First-principles data

Task: estimate the r²SCAN+rVV10 result for the cubic Ca(110)/hexagonal BaNiO₃(10-10) interface.
Answer: shortest distance across 2.06 Å and interface dipole 0.214 eV

Task: estimate the r²SCAN+rVV10 result for the cubic HoHg(110)/SiC(110) [F-43m] interface.
Answer: shortest distance across 2.29 Å and interface dipole -1.30 eV